Calculated properties

Sc4SiS2 [Cmcm]
functional: r2SCAN
absorptive part of the interband relative permittivity at 3 eV: 9.6
absorptive part of the interband relative permittivity at 5 eV: 7.0

Ca3Pd4Ga4 [I-43m]
functional: r2SCAN
absorptive part of the interband relative permittivity at 0.5 eV: 71
absorptive part of the interband relative permittivity at 0.75 eV: 70
absorptive part of the interband relative permittivity at 1 eV: 47
absorptive part of the interband relative permittivity at 1.25 eV: 34
absorptive part of the interband relative permittivity at 1.5 eV: 24
absorptive part of the interband relative permittivity at 2 eV: 7.3

Ag4Al3 [C2/m]
functional: r2SCAN
absorptive part of the interband relative permittivity at 3 eV: 10
absorptive part of the interband relative permittivity at 5 eV: 3.5

LaAg6Zn6 [Immm]
functional: r2SCAN
absorptive part of the interband relative permittivity at 0.5 eV: 110
absorptive part of the interband relative permittivity at 0.75 eV: 75
absorptive part of the interband relative permittivity at 1 eV: 50
absorptive part of the interband relative permittivity at 1.25 eV: 31
absorptive part of the interband relative permittivity at 1.5 eV: 25
absorptive part of the interband relative permittivity at 2 eV: 14

Hf4AlP [I422]
functional: r2SCAN
absorptive part of the interband relative permittivity at 0.5 eV: 55
absorptive part of the interband relative permittivity at 0.75 eV: 33
absorptive part of the interband relative permittivity at 1 eV: 34
absorptive part of the interband relative permittivity at 1.25 eV: 23
absorptive part of the interband relative permittivity at 1.5 eV: 19
absorptive part of the interband relative permittivity at 2 eV: 18

YCuAsO [P4/nmm]
functional: r2SCAN
absorptive part of the interband relative permittivity at 3 eV: 3.1
absorptive part of the interband relative permittivity at 5 eV: 8.1

FeZnAl2 [P4/mmm]
functional: r2SCAN
absorptive part of the interband relative permittivity at 0.5 eV: 62
absorptive part of the interband relative permittivity at 0.75 eV: 38
absorptive part of the interband relative permittivity at 1 eV: 36
absorptive part of the interband relative permittivity at 1.25 eV: 36
absorptive part of the interband relative permittivity at 1.5 eV: 29
absorptive part of the interband relative permittivity at 2 eV: 25

CaNbRh2 [P4/mmm]
functional: r2SCAN
absorptive part of the interband relative permittivity at 0.5 eV: 27
absorptive part of the interband relative permittivity at 0.75 eV: 29
absorptive part of the interband relative permittivity at 1 eV: 36
absorptive part of the interband relative permittivity at 1.25 eV: 25
absorptive part of the interband relative permittivity at 1.5 eV: 17
absorptive part of the interband relative permittivity at 2 eV: 19